At the HSE06 hybrid DFT level, S-site Fe in free-standing 2H-WS2 single layer shows a stable charge state at midgap Fermi level of 0.00 e, a highest thermodynamically stable charge state of 1 e and a most negative stable charge state of -1 e.
According to dielectric-dependent range-separated hybrid r²SCAN, Ag substitutional at the In site of freestanding single-layer InSe (remark: a charge is only barely stable) has a stable charge state at midgap Fermi level of 0.00 e, a highest thermodynamically stable charge state of 1 e and a most negative stable charge state of -2 e.
At the dielectric-dependent range-separated hybrid r²SCAN level, Ag_ad on free-standing ML 2H-MoS2 shows a stable charge state at midgap Fermi level of 1 e, a highest thermodynamically stable charge state of 1 e and a most negative stable charge state of 0.00 e.
At the dielectric-dependent range-separated hybrid r²SCAN level, interstitial H inside the layer in free-standing monolayer 2H-MoSe2 shows a stable charge state at midgap Fermi level of 1 e, a highest thermodynamically stable charge state of 1 e and a most negative stable charge state of -1 e.
At the rev-vdW-DF2 level, Sn replacing B next to a vacant N site in a free-standing h-BN monolayer shows a stable charge state at midgap Fermi level of 0.00 e.
At the dielectric-dependent range-separated hybrid r²SCAN level, Cd substitutional at the Ga site of freestanding single-layer GaS shows a stable charge state at midgap Fermi level of -1 e, a highest thermodynamically stable charge state of 1 e and a most negative stable charge state of -1 e.
According to r²SCAN+rVV10, W adatom (on S face) on free-standing Janus 2H-WSSe monolayer has a stable charge state at midgap Fermi level of 0.00 e.
According to rev-vdW-DF2, Bi substitutional at the S site of freestanding single-layer 1T-HfS2 (remark: a further charge may be stable) has a stable charge state at midgap Fermi level of 1 e.